PBEsol+D3(BJ) gives a two-dimensional (2D) nanosheet of MoSTe (-2% uniaxial strain along the shortest lattice vector) a calculated minimum direct band gap of 1.595 eV. PBE0@PBE gives lithium aluminate (LiAlO2) [P41212] (+0.8% equibiaxial strain in (001)) a calculated minimum direct band gap of 7.145 eV. HSE06@PBE gives a two-dimensional (2D) nanosheet of antimony trisulfide (Sb2S3) (-1.6% uniaxial strain along the shortest lattice vector) a calculated minimum direct band gap of 1.450 eV. HSE06@PBE gives SnSi5C6 [P3m1] (uniaxially strained by +3% along [11-20]) a calculated minimum direct band gap of 3.453 eV. DFT (PBE) gives AuAlCr4S8 [F-43m] (NM calculation) a calculated minimum direct band gap of 0.638 eV. DFT (PBEsol) gives NaFeN [P63mc] (-0.5% equibiaxial strain in (10-10)) a calculated minimum direct band gap of 0.595 eV. GLLB-SC gives a two-dimensional (2D) nanosheet of W2MoS3Se3 (+2.4% in-plane uniaxial strain perpendicular to the shortest lattice vector) a calculated minimum direct band gap of 2.204 eV. DFT (r2SCAN) predicts that BaCdF4 [P4/mmm] has a calculated minimum direct band gap of 4.515 eV. DFT (r2SCAN) predicts that Rb2KNbO8 [I-42m] has a calculated minimum direct band gap of 3.508 eV. DFT (PBEsol) gives Sc3InO6 [R3] (uniaxially strained by -3.6% along [0001]) a calculated minimum direct band gap of 3.576 eV. Experiment gives unstrained ZnTe (cubic, F-43m) a band gap of 2.25 eV (300 K). GLLB-SC gives ZnTe [F-43m] (+1% biaxial strain in the (111) plane) a calculated minimum direct band gap of 1.594 eV. HSE06@PBE gives GaAlN2 [Pm] (+1.2% biaxial strain in the (010) plane) a calculated minimum direct band gap of 4.064 eV. HSE06@PBE gives Ba2SrPbHf4O12 [I4/mmm] (uniaxially strained by -2.4% along [100]) a calculated minimum direct band gap of 5.433 eV. HSE06@PBE predicts that ordered GaTe0.25Se0.625S0.125 [P3m1] (uniaxial [11-20] strain of -1.5%, laterally clamped) has a calculated minimum direct band gap of 0.949 eV. hybrid DFT (HSE06) predicts that YSc2N3 [Immm] has a calculated minimum direct band gap of 1.621 eV. As measured, SrO (Fm-3m) has a smallest direct gap of 5.79 eV (NaCl structure, 2 K, at X). WC predicts that rock salt strontium oxide [Fm-3m] has a calculated minimum direct band gap of 3.309 eV.